Relaxed structures from a DFT study of these cases:
- a 2-atom Nb cluster on TiN(111), with a full layer of NH in the places of the next N
- a single Nb adatom on TiN(111), with a full layer of NH in the places of the next N
- a 3-atom Nb cluster on TiN(111), with a full layer of NH in the places of the next N
- a 4-atom Nb cluster on TiN(111), with a full layer of NH in the places of the next N
- a 5-atom Nb cluster on TiN(111), with a full layer of NH in the places of the next N
- a 6-atom Nb cluster on TiN(111), with a full layer of NH in the places of the next N

They can include metastable forms and reference structures, such as a clean host or a free molecule. Learned potentials proposed many of the starting structures, and made any amorphous part.

A slab (H12N48NbO12Ti48), relaxed in r2SCAN+rVV10 with the first 48 atoms held:
121
Lattice="10.3475 0 0 -5.1737 8.9612 0 0 0 28.9" pbc="T T F"
O 1.725 0 2
O 6.898 0 2
O -0.862 1.494 2
O 4.311 1.494 2
O 1.725 2.987 2
O 6.898 2.987 2
O -0.862 4.481 2
O 4.311 4.481 2
O -3.449 5.974 2
O 1.725 5.974 2
O -0.862 7.468 2
O 4.311 7.468 2
Ti 3.449 0 2.95
Ti 8.623 0 2.95
Ti 0.862 1.494 2.95
Ti 6.036 1.494 2.95
Ti -1.725 2.987 2.95
Ti 3.449 2.987 2.95
Ti 0.862 4.481 2.95
Ti 6.036 4.481 2.95
Ti -1.725 5.974 2.95
Ti 3.449 5.974 2.95
Ti -4.312 7.468 2.95
Ti 0.862 7.468 2.95
N 0 0 4.17
N 5.174 0 4.17
N 2.587 1.494 4.17
N 7.761 1.494 4.17
N 0 2.987 4.17
N 5.174 2.987 4.17
N -2.587 4.481 4.17
N 2.587 4.481 4.17
N 0 5.974 4.17
N 5.174 5.974 4.17
N -2.587 7.468 4.17
N 2.587 7.468 4.17
Ti 1.725 0 5.389
Ti 6.898 0 5.389
Ti -0.862 1.494 5.389
Ti 4.311 1.494 5.389
Ti 1.725 2.987 5.389
Ti 6.898 2.987 5.389
Ti -0.862 4.481 5.389
Ti 4.311 4.481 5.389
Ti -3.449 5.974 5.389
Ti 1.725 5.974 5.389
Ti -0.862 7.468 5.389
Ti 4.311 7.468 5.389
N 3.449 0 6.611
N 8.626 0 6.608
N 0.862 1.494 6.611
N 6.038 1.49 6.608
N -1.723 2.991 6.608
N 3.447 2.984 6.607
N 0.858 4.481 6.608
N 6.032 4.48 6.609
N -1.726 5.977 6.608
N 3.451 5.97 6.609
N -4.312 7.467 6.611
N 0.864 7.471 6.608
Ti 0.007 0 7.831
Ti 5.168 0 7.841
Ti 2.584 1.488 7.831
Ti 7.766 1.498 7.829
Ti 0.003 2.982 7.84
Ti 5.175 2.98 7.829
Ti 2.58 4.478 7.829
Ti 7.754 4.481 7.828
Ti 0.001 5.981 7.829
Ti 5.176 5.978 7.842
Ti -2.59 7.473 7.831
Ti 2.591 7.462 7.828
N 1.725 0 9.042
N 6.908 0 9.047
N -0.859 1.499 9.043
N 4.314 1.488 9.044
N 1.718 2.986 9.044
N 6.898 2.987 9.05
N -0.867 4.489 9.047
N 4.306 4.472 9.048
N 1.725 5.974 9.05
N 6.892 5.974 9.043
N -0.86 7.473 9.043
N 4.314 7.462 9.043
Ti 8.614 0 10.243
Ti 3.454 2.995 10.243
Ti -1.721 5.967 10.243
Ti 3.498 0 10.253
Ti 0.837 1.536 10.253
Ti 6.046 1.5 10.277
Ti 8.614 2.993 10.276
Ti 0.862 4.492 10.277
Ti 6.036 4.47 10.277
Ti 3.44 5.969 10.277
Ti 6.012 7.426 10.254
Ti 0.872 7.463 10.276
N 5.186 0 11.362
N 7.761 1.494 11.354
N -0.006 2.997 11.362
N 5.174 2.987 11.354
N -2.587 4.48 11.354
N 2.586 4.481 11.354
N 0 5.974 11.354
N 5.168 5.964 11.362
N 2.587 7.467 11.354
N 10.298 0 11.556
N 2.61 1.534 11.556
N -2.562 7.425 11.556
H 9.58 0.004 12.301
H 2.97 2.157 12.3
H -2.2 6.805 12.302
H 5.247 0.001 12.375
H 7.733 1.516 12.368
H 5.207 3.002 12.369
H -0.036 3.051 12.375
H 7.757 4.447 12.369
H 2.583 4.517 12.369
H 5.137 5.911 12.375
H 0.034 5.962 12.368
H 2.56 7.448 12.369
Nb -3.45 8.96 12.405

A slab (H12N48NbO12Ti48), relaxed in r2SCAN+rVV10 with the first 48 atoms held:
121
Lattice="10.3475 0 0 -5.1737 8.9612 0 0 0 28.9" pbc="T T F"
O 1.725 0 2
O 6.898 0 2
O -0.862 1.494 2
O 4.311 1.494 2
O 1.725 2.987 2
O 6.898 2.987 2
O -0.862 4.481 2
O 4.311 4.481 2
O -3.449 5.974 2
O 1.725 5.974 2
O -0.862 7.468 2
O 4.311 7.468 2
Ti 3.449 0 2.95
Ti 8.623 0 2.95
Ti 0.862 1.494 2.95
Ti 6.036 1.494 2.95
Ti -1.725 2.987 2.95
Ti 3.449 2.987 2.95
Ti 0.862 4.481 2.95
Ti 6.036 4.481 2.95
Ti -1.725 5.974 2.95
Ti 3.449 5.974 2.95
Ti -4.312 7.468 2.95
Ti 0.862 7.468 2.95
N 0 0 4.17
N 5.174 0 4.17
N 2.587 1.494 4.17
N 7.761 1.494 4.17
N 0 2.987 4.17
N 5.174 2.987 4.17
N -2.587 4.481 4.17
N 2.587 4.481 4.17
N 0 5.974 4.17
N 5.174 5.974 4.17
N -2.587 7.468 4.17
N 2.587 7.468 4.17
Ti 1.725 0 5.389
Ti 6.898 0 5.389
Ti -0.862 1.494 5.389
Ti 4.311 1.494 5.389
Ti 1.725 2.987 5.389
Ti 6.898 2.987 5.389
Ti -0.862 4.481 5.389
Ti 4.311 4.481 5.389
Ti -3.449 5.974 5.389
Ti 1.725 5.974 5.389
Ti -0.862 7.468 5.389
Ti 4.311 7.468 5.389
N 8.623 0 6.612
N 0.861 1.491 6.609
N 6.038 1.497 6.61
N 3.445 2.987 6.61
N 8.619 2.987 6.61
N 0.865 4.477 6.61
N 6.034 4.483 6.609
N -1.723 5.978 6.61
N 3.449 5.974 6.613
N -4.312 7.468 6.612
N 0.865 7.468 6.609
N -1.723 8.957 6.61
Ti 5.178 0.005 7.83
Ti 2.589 1.488 7.83
Ti 7.764 1.487 7.842
Ti -0.006 2.986 7.83
Ti 5.168 2.987 7.829
Ti -2.585 4.486 7.83
Ti 2.59 4.486 7.843
Ti 0.002 5.97 7.829
Ti 5.17 5.979 7.833
Ti -2.594 7.467 7.842
Ti 2.593 7.467 7.833
Ti 5.171 8.955 7.833
N 6.902 0.005 9.045
N 9.479 1.493 9.045
N 1.72 2.978 9.049
N 6.893 2.995 9.049
N 4.305 4.481 9.045
N -3.447 5.979 9.045
N 1.728 5.969 9.045
N -0.853 7.467 9.049
N 4.311 7.468 9.044
N -3.447 8.956 9.045
N 4.311 1.494 9.051
N -0.862 4.481 9.051
Ti 0.866 1.5 10.244
Ti 6.039 4.475 10.245
Ti 0.856 7.468 10.244
Ti 3.458 0.005 10.277
Ti 8.599 0.04 10.257
Ti 6.027 1.499 10.277
Ti -1.725 2.997 10.277
Ti 3.449 2.976 10.277
Ti 0.853 4.476 10.277
Ti 3.427 5.935 10.26
Ti -1.716 5.968 10.277
Ti -4.266 7.467 10.258
N 5.173 0.001 11.354
N 2.587 1.493 11.354
N 7.755 1.504 11.363
N -0.001 2.987 11.354
N 5.173 2.986 11.354
N -2.586 4.481 11.354
N 2.581 4.471 11.363
N 0 5.973 11.354
N -2.575 7.468 11.363
N 0.024 0.042 11.554
N 5.2 5.93 11.556
N 2.536 7.469 11.555
H 0.384 0.671 12.293
H 5.565 5.305 12.296
H 1.812 7.475 12.295
H 5.143 0.025 12.369
H 2.622 1.508 12.369
H 7.723 1.559 12.376
H -0.005 3.025 12.369
H 5.169 2.952 12.369
H 2.549 4.415 12.377
H -2.551 4.467 12.369
H -0.028 5.952 12.369
H -2.511 7.468 12.376
Nb 4.311 7.466 12.406

A slab (H12N48NbO12Ti48), relaxed in r2SCAN+rVV10 with the first 48 atoms held:
121
Lattice="10.3475 0 0 -5.1737 8.9612 0 0 0 28.9" pbc="T T F"
O 1.725 0 2
O 6.898 0 2
O -0.862 1.494 2
O 4.311 1.494 2
O 1.725 2.987 2
O 6.898 2.987 2
O -0.862 4.481 2
O 4.311 4.481 2
O -3.449 5.974 2
O 1.725 5.974 2
O -0.862 7.468 2
O 4.311 7.468 2
Ti 3.449 0 2.95
Ti 8.623 0 2.95
Ti 0.862 1.494 2.95
Ti 6.036 1.494 2.95
Ti -1.725 2.987 2.95
Ti 3.449 2.987 2.95
Ti 0.862 4.481 2.95
Ti 6.036 4.481 2.95
Ti -1.725 5.974 2.95
Ti 3.449 5.974 2.95
Ti -4.312 7.468 2.95
Ti 0.862 7.468 2.95
N 0 0 4.17
N 5.174 0 4.17
N 2.587 1.494 4.17
N 7.761 1.494 4.17
N 0 2.987 4.17
N 5.174 2.987 4.17
N -2.587 4.481 4.17
N 2.587 4.481 4.17
N 0 5.974 4.17
N 5.174 5.974 4.17
N -2.587 7.468 4.17
N 2.587 7.468 4.17
Ti 1.725 0 5.389
Ti 6.898 0 5.389
Ti -0.862 1.494 5.389
Ti 4.311 1.494 5.389
Ti 1.725 2.987 5.389
Ti 6.898 2.987 5.389
Ti -0.862 4.481 5.389
Ti 4.311 4.481 5.389
Ti -3.449 5.974 5.389
Ti 1.725 5.974 5.389
Ti -0.862 7.468 5.389
Ti 4.311 7.468 5.389
N 8.621 0.009 6.611
N 0.859 1.49 6.61
N 6.037 1.492 6.607
N -1.723 2.987 6.61
N 3.447 2.977 6.606
N 0.859 4.479 6.608
N 6.045 4.479 6.608
N -1.721 5.977 6.61
N 3.45 5.975 6.611
N -4.308 7.471 6.611
N 0.858 7.475 6.61
N -1.726 8.96 6.612
Ti 5.176 0.007 7.842
Ti 2.574 1.489 7.846
Ti 7.752 1.5 7.848
Ti 0.007 2.984 7.837
Ti 5.173 2.99 7.821
Ti -2.575 4.492 7.84
Ti 2.584 4.459 7.809
Ti 0.008 5.98 7.83
Ti 5.194 5.973 7.817
Ti -2.589 7.46 7.841
Ti 2.583 7.484 7.813
Ti 5.168 8.954 7.84
N 4.323 4.468 9.019
N 1.72 5.976 9.023
N 4.311 7.456 9.046
N 4.308 1.505 9.055
N 9.478 1.483 9.063
N 1.726 2.995 9.059
N 6.895 2.994 9.051
N -0.856 4.486 9.055
N 6.894 5.98 9.062
N -0.854 7.47 9.06
N -3.454 8.958 9.062
N 1.727 8.957 9.063
Ti 3.428 5.946 10.116
Ti 6.068 4.438 10.232
Ti 3.442 0.008 10.284
Ti 8.608 0.006 10.303
Ti 0.855 1.505 10.287
Ti 6.031 1.501 10.286
Ti -1.721 2.986 10.277
Ti 3.464 2.971 10.256
Ti 0.827 4.484 10.253
Ti -1.723 5.982 10.29
Ti -4.291 7.5 10.276
Ti 0.853 7.492 10.302
N -0.005 0.012 11.368
N 5.159 0.015 11.362
N 2.586 1.518 11.364
N 7.76 1.505 11.361
N 0.005 3.005 11.367
N 5.173 3.001 11.352
N 7.75 4.489 11.367
N -0.006 5.979 11.355
N -2.592 7.477 11.368
N 2.606 4.561 11.51
N 2.557 7.468 11.464
N 5.181 6.02 11.604
H 5.956 5.684 12.188
H 2.277 3.955 12.259
H 0.06 0.051 12.38
H 2.627 1.467 12.377
H 7.749 1.484 12.376
H -0.035 3.008 12.381
H 5.163 2.993 12.367
H -2.51 4.403 12.376
H 0.043 5.945 12.368
H -2.552 7.487 12.382
H 0.025 8.949 12.375
Nb 3.402 6.204 12.556
H 2.607 5.416 14.04

A slab (H12N48NbO12Ti48), relaxed in RPBE with the first 48 atoms held:
121
Lattice="10.3475 0 0 -5.1737 8.9612 0 0 0 28.9" pbc="T T F"
O 1.725 0 2
O 6.898 0 2
O -0.862 1.494 2
O 4.311 1.494 2
O 1.725 2.987 2
O 6.898 2.987 2
O -0.862 4.481 2
O 4.311 4.481 2
O -3.449 5.974 2
O 1.725 5.974 2
O -0.862 7.468 2
O 4.311 7.468 2
Ti 3.449 0 2.95
Ti 8.623 0 2.95
Ti 0.862 1.494 2.95
Ti 6.036 1.494 2.95
Ti -1.725 2.987 2.95
Ti 3.449 2.987 2.95
Ti 0.862 4.481 2.95
Ti 6.036 4.481 2.95
Ti -1.725 5.974 2.95
Ti 3.449 5.974 2.95
Ti -4.312 7.468 2.95
Ti 0.862 7.468 2.95
N 0 0 4.17
N 5.174 0 4.17
N 2.587 1.494 4.17
N 7.761 1.494 4.17
N 0 2.987 4.17
N 5.174 2.987 4.17
N -2.587 4.481 4.17
N 2.587 4.481 4.17
N 0 5.974 4.17
N 5.174 5.974 4.17
N -2.587 7.468 4.17
N 2.587 7.468 4.17
Ti 1.725 0 5.389
Ti 6.898 0 5.389
Ti -0.862 1.494 5.389
Ti 4.311 1.494 5.389
Ti 1.725 2.987 5.389
Ti 6.898 2.987 5.389
Ti -0.862 4.481 5.389
Ti 4.311 4.481 5.389
Ti -3.449 5.974 5.389
Ti 1.725 5.974 5.389
Ti -0.862 7.468 5.389
Ti 4.311 7.468 5.389
N 3.451 0 6.646
N 8.627 0 6.642
N 0.861 1.495 6.646
N 6.04 1.491 6.642
N -1.724 2.992 6.642
N 3.447 2.984 6.643
N 0.858 4.482 6.642
N 6.032 4.479 6.642
N -1.727 5.978 6.642
N 3.45 5.97 6.642
N 0.866 7.47 6.642
N 6.035 7.466 6.645
Ti 0.008 0 7.891
Ti 5.173 0 7.897
Ti 2.583 1.486 7.891
Ti 7.769 1.499 7.888
Ti 0 2.987 7.897
Ti 5.175 2.978 7.887
Ti 2.578 4.477 7.887
Ti 7.752 4.485 7.888
Ti 0.001 5.984 7.888
Ti 5.174 5.975 7.898
Ti -2.591 7.475 7.891
Ti 2.595 7.462 7.887
N 1.725 0 9.117
N 6.91 0 9.121
N -0.854 1.497 9.121
N 4.31 1.485 9.121
N 1.717 2.982 9.121
N 6.898 2.987 9.123
N -0.868 4.491 9.121
N 4.306 4.471 9.121
N 1.725 5.974 9.123
N 6.891 5.98 9.121
N -0.863 7.477 9.121
N 4.32 7.464 9.121
Ti 8.606 0 10.335
Ti 3.458 3.002 10.335
Ti -1.716 5.96 10.336
Ti 3.494 0 10.352
Ti 0.84 1.533 10.352
Ti 6.045 1.5 10.368
Ti 8.614 2.992 10.369
Ti 0.863 4.491 10.368
Ti 6.037 4.471 10.368
Ti 3.44 5.97 10.368
Ti 6.014 7.429 10.353
Ti 0.871 7.462 10.369
N 5.186 0 11.481
N 7.758 1.494 11.475
N -0.006 2.998 11.481
N 5.175 2.989 11.475
N -2.586 4.479 11.475
N 2.588 4.482 11.475
N 0.001 5.973 11.475
N 5.168 5.964 11.481
N 2.585 7.468 11.475
N 10.3 0 11.704
N 2.61 1.534 11.703
N -2.563 7.426 11.704
H 9.559 0.002 12.434
H 2.981 2.176 12.432
H -2.191 6.786 12.434
H 5.251 0 12.499
H 7.729 1.518 12.495
H 5.211 3.002 12.496
H -0.038 3.054 12.499
H 7.754 4.441 12.496
H 2.581 4.52 12.496
H 5.135 5.907 12.499
H 0.037 5.959 12.495
H 2.555 7.442 12.496
Nb 1.724 0 12.558

A slab (H12N48NbO12Ti48), relaxed in PBEsol with the first 48 atoms held:
121
Lattice="10.3475 0 0 -5.1737 8.9612 0 0 0 28.9" pbc="T T F"
O 1.725 0 2
O 6.898 0 2
O -0.862 1.494 2
O 4.311 1.494 2
O 1.725 2.987 2
O 6.898 2.987 2
O -0.862 4.481 2
O 4.311 4.481 2
O -3.449 5.974 2
O 1.725 5.974 2
O -0.862 7.468 2
O 4.311 7.468 2
Ti 3.449 0 2.95
Ti 8.623 0 2.95
Ti 0.862 1.494 2.95
Ti 6.036 1.494 2.95
Ti -1.725 2.987 2.95
Ti 3.449 2.987 2.95
Ti 0.862 4.481 2.95
Ti 6.036 4.481 2.95
Ti -1.725 5.974 2.95
Ti 3.449 5.974 2.95
Ti -4.312 7.468 2.95
Ti 0.862 7.468 2.95
N 0 0 4.17
N 5.174 0 4.17
N 2.587 1.494 4.17
N 7.761 1.494 4.17
N 0 2.987 4.17
N 5.174 2.987 4.17
N -2.587 4.481 4.17
N 2.587 4.481 4.17
N 0 5.974 4.17
N 5.174 5.974 4.17
N -2.587 7.468 4.17
N 2.587 7.468 4.17
Ti 1.725 0 5.389
Ti 6.898 0 5.389
Ti -0.862 1.494 5.389
Ti 4.311 1.494 5.389
Ti 1.725 2.987 5.389
Ti 6.898 2.987 5.389
Ti -0.862 4.481 5.389
Ti 4.311 4.481 5.389
Ti -3.449 5.974 5.389
Ti 1.725 5.974 5.389
Ti -0.862 7.468 5.389
Ti 4.311 7.468 5.389
N 3.451 0 6.601
N 8.626 0 6.599
N 0.862 1.495 6.601
N 6.038 1.491 6.598
N -1.724 2.991 6.598
N 3.448 2.985 6.599
N 0.859 4.482 6.598
N 6.033 4.48 6.598
N -1.726 5.977 6.599
N 3.45 5.971 6.598
N 0.865 7.47 6.598
N 6.035 7.466 6.601
Ti 0.008 0 7.814
Ti 5.174 0 7.822
Ti 2.583 1.487 7.814
Ti 7.766 1.499 7.814
Ti 0 2.988 7.822
Ti 5.176 2.98 7.814
Ti 2.58 4.479 7.814
Ti 7.753 4.483 7.814
Ti 0.001 5.982 7.814
Ti 5.174 5.974 7.822
Ti -2.591 7.474 7.814
Ti 2.593 7.463 7.814
N 1.725 0 9.003
N 6.908 0 9.019
N -0.857 1.498 9.015
N 4.313 1.487 9.015
N 1.718 2.985 9.015
N 6.898 2.987 9.021
N -0.867 4.489 9.019
N 4.307 4.472 9.019
N 1.725 5.974 9.021
N 6.892 5.977 9.015
N -0.861 7.474 9.015
N 4.316 7.464 9.015
Ti 3.496 0 10.211
Ti 8.605 0 10.203
Ti 0.839 1.534 10.211
Ti 6.044 1.5 10.233
Ti 3.458 3.003 10.203
Ti 8.614 2.991 10.233
Ti 0.863 4.491 10.233
Ti 6.037 4.471 10.233
Ti -1.716 5.959 10.203
Ti 3.441 5.971 10.233
Ti 6.013 7.428 10.213
Ti 0.87 7.463 10.233
N 5.181 0 11.321
N 7.76 1.492 11.317
N -0.003 2.994 11.321
N 5.173 2.989 11.317
N -2.585 4.481 11.317
N 2.588 4.481 11.317
N 0 5.973 11.317
N 5.17 5.968 11.322
N 2.586 7.469 11.317
N 10.3 0 11.505
N 2.61 1.535 11.504
N -2.563 7.427 11.505
H 9.55 0.003 12.237
H 2.986 2.185 12.235
H -2.187 6.778 12.237
Nb 1.725 0 12.342
H 5.242 0.001 12.343
H 7.727 1.52 12.34
H -0.034 3.047 12.343
H 5.213 3.003 12.34
H 7.755 4.439 12.341
H 2.581 4.522 12.34
H 5.139 5.915 12.343
H 0.039 5.958 12.34
H 2.554 7.442 12.341

A slab (H12N48Nb2O12Ti48, net moment 1.2 μB), relaxed in r2SCAN+rVV10 with the first 48 atoms held:
122
Lattice="10.3475 0 0 -5.1737 8.9612 0 0 0 28.9" pbc="T T F"
O 1.725 0 2
O 6.898 0 2
O -0.862 1.494 2
O 4.311 1.494 2
O 1.725 2.987 2
O 6.898 2.987 2
O -0.862 4.481 2
O 4.311 4.481 2
O -3.449 5.974 2
O 1.725 5.974 2
O -0.862 7.468 2
O 4.311 7.468 2
Ti 3.449 0 2.95
Ti 8.623 0 2.95
Ti 0.862 1.494 2.95
Ti 6.036 1.494 2.95
Ti -1.725 2.987 2.95
Ti 3.449 2.987 2.95
Ti 0.862 4.481 2.95
Ti 6.036 4.481 2.95
Ti -1.725 5.974 2.95
Ti 3.449 5.974 2.95
Ti -4.312 7.468 2.95
Ti 0.862 7.468 2.95
N 0 0 4.17
N 5.174 0 4.17
N 2.587 1.494 4.17
N 7.761 1.494 4.17
N 0 2.987 4.17
N 5.174 2.987 4.17
N -2.587 4.481 4.17
N 2.587 4.481 4.17
N 0 5.974 4.17
N 5.174 5.974 4.17
N -2.587 7.468 4.17
N 2.587 7.468 4.17
Ti 1.725 0 5.389
Ti 6.898 0 5.389
Ti -0.862 1.494 5.389
Ti 4.311 1.494 5.389
Ti 1.725 2.987 5.389
Ti 6.898 2.987 5.389
Ti -0.862 4.481 5.389
Ti 4.311 4.481 5.389
Ti -3.449 5.974 5.389
Ti 1.725 5.974 5.389
Ti -0.862 7.468 5.389
Ti 4.311 7.468 5.389
N 3.444 0.004 6.607
N 8.621 0 6.609
N 0.851 1.498 6.61
N 6.039 1.499 6.609
N 3.45 2.985 6.609
N 8.615 2.988 6.622
N 0.855 4.481 6.61
N 6.041 4.474 6.622
N -1.724 5.975 6.622
N 3.459 5.967 6.61
N -4.308 7.462 6.61
N 0.868 7.465 6.607
Ti 2.568 1.5 7.841
Ti 7.758 1.484 7.843
Ti 5.167 2.98 7.843
Ti 2.575 4.477 7.819
Ti 0.014 5.976 7.832
Ti -2.593 7.481 7.832
Ti 2.602 7.454 7.841
Ti 5.177 8.949 7.819
Ti -0.002 8.959 7.81
Ti -0.018 3 7.851
Ti -2.585 4.484 7.866
Ti 5.193 5.965 7.851
N 1.705 0.011 9.04
N 4.307 1.483 9.038
N 1.72 2.994 9.039
N 1.744 5.962 9.04
N -0.87 7.455 9.048
N 4.32 7.467 9.039
N 1.717 8.952 9.038
N 9.461 1.517 9.063
N 6.896 2.984 9.075
N -0.866 4.493 9.055
N 4.344 4.472 9.063
N -3.437 5.978 9.055
Ti 3.457 0.033 10.217
Ti 0.848 1.474 10.23
Ti 0.917 4.474 10.226
Ti 3.438 5.952 10.23
Ti 0.886 7.491 10.217
Ti 6.003 7.512 10.226
Ti 6.014 1.456 10.28
Ti 3.432 2.981 10.263
Ti -1.716 5.99 10.259
Ti 3.452 8.944 10.263
Ti 8.553 3.009 10.37
Ti 6.09 4.431 10.37
N -0.009 8.946 11.344
N 10.336 0.005 11.363
N 7.744 1.415 11.351
N 2.561 1.491 11.353
N 5.114 2.934 11.351
N 2.597 4.473 11.363
N 2.597 7.443 11.353
N -0.022 3.023 11.527
N 0.066 5.995 11.518
N 5.216 5.973 11.527
N -2.602 7.535 11.518
N 7.478 3.991 11.981
H 0.458 2.518 12.284
H 4.538 6.136 12.284
H 0.624 6.433 12.271
H -2.502 8.238 12.271
H 10.319 0.027 12.379
H 7.743 1.324 12.363
H 2.63 1.535 12.367
H 5.036 2.887 12.363
H 2.624 4.47 12.379
H 2.601 7.526 12.367
H -0.032 8.907 12.358
Nb -0.949 4.596 12.498
Nb -3.306 5.957 12.498
H 7.062 3.271 12.594

A slab (H12N48Nb2O12Ti48, net moment 1.9 μB), relaxed in r2SCAN+rVV10 with the first 48 atoms held:
122
Lattice="10.3475 0 0 -5.1737 8.9612 0 0 0 28.9" pbc="T T F"
O 1.725 0 2
O 6.898 0 2
O -0.862 1.494 2
O 4.311 1.494 2
O 1.725 2.987 2
O 6.898 2.987 2
O -0.862 4.481 2
O 4.311 4.481 2
O -3.449 5.974 2
O 1.725 5.974 2
O -0.862 7.468 2
O 4.311 7.468 2
Ti 3.449 0 2.95
Ti 8.623 0 2.95
Ti 0.862 1.494 2.95
Ti 6.036 1.494 2.95
Ti -1.725 2.987 2.95
Ti 3.449 2.987 2.95
Ti 0.862 4.481 2.95
Ti 6.036 4.481 2.95
Ti -1.725 5.974 2.95
Ti 3.449 5.974 2.95
Ti -4.312 7.468 2.95
Ti 0.862 7.468 2.95
N 0 0 4.17
N 5.174 0 4.17
N 2.587 1.494 4.17
N 7.761 1.494 4.17
N 0 2.987 4.17
N 5.174 2.987 4.17
N -2.587 4.481 4.17
N 2.587 4.481 4.17
N 0 5.974 4.17
N 5.174 5.974 4.17
N -2.587 7.468 4.17
N 2.587 7.468 4.17
Ti 1.725 0 5.389
Ti 6.898 0 5.389
Ti -0.862 1.494 5.389
Ti 4.311 1.494 5.389
Ti 1.725 2.987 5.389
Ti 6.898 2.987 5.389
Ti -0.862 4.481 5.389
Ti 4.311 4.481 5.389
Ti -3.449 5.974 5.389
Ti 1.725 5.974 5.389
Ti -0.862 7.468 5.389
Ti 4.311 7.468 5.389
N 3.449 0 6.611
N 8.628 0 6.609
N 0.862 1.494 6.611
N 6.041 1.491 6.608
N -1.725 2.993 6.609
N 3.446 2.982 6.609
N 0.858 4.484 6.609
N 6.031 4.478 6.608
N -1.727 5.979 6.609
N 3.449 5.969 6.608
N -4.312 7.468 6.611
N 0.867 7.471 6.608
Ti 0.012 0 7.839
Ti 5.173 0 7.837
Ti 2.581 1.484 7.839
Ti 7.77 1.497 7.828
Ti 0 2.987 7.839
Ti 5.173 2.977 7.828
Ti 2.579 4.475 7.828
Ti 7.752 4.487 7.828
Ti -0.002 5.985 7.828
Ti 5.174 5.975 7.838
Ti -2.593 7.478 7.839
Ti 2.596 7.464 7.828
N 6.907 0 9.046
N -0.862 1.498 9.045
N 4.315 1.491 9.045
N 1.721 2.99 9.045
N 6.898 2.987 9.049
N -0.867 4.489 9.046
N 4.307 4.473 9.046
N 1.725 5.974 9.049
N 6.894 5.972 9.045
N -0.859 7.47 9.045
N 4.312 7.463 9.045
N 1.724 0 9.075
Ti 3.507 -0.001 10.241
Ti 0.833 1.544 10.243
Ti -1.717 5.962 10.25
Ti 6.008 7.417 10.241
Ti 8.611 0 10.25
Ti 6.042 1.496 10.284
Ti 3.455 2.997 10.25
Ti 8.618 2.991 10.284
Ti 0.862 4.487 10.284
Ti 6.035 4.474 10.284
Ti 3.445 5.97 10.284
Ti 0.869 7.465 10.284
N 5.194 0 11.357
N 7.76 1.494 11.353
N -0.01 3.005 11.357
N 5.175 2.987 11.352
N -2.587 4.48 11.353
N 2.586 4.481 11.353
N 0.001 5.974 11.353
N 5.164 5.956 11.357
N 2.586 7.466 11.352
N 10.301 0 11.496
N 2.611 1.534 11.496
N -2.566 7.431 11.497
H 9.62 0.007 12.267
H 2.945 2.127 12.266
H -2.219 6.831 12.256
H 7.742 1.505 12.368
H 0.006 2.977 12.373
H 5.19 2.996 12.367
H 2.586 4.503 12.368
H 7.758 4.459 12.368
H 0.02 5.965 12.368
H 5.186 5.991 12.372
H 2.571 7.458 12.367
H -0.022 8.959 12.372
Nb 1.723 0.002 12.552
Nb 1.727 -0.001 14.904
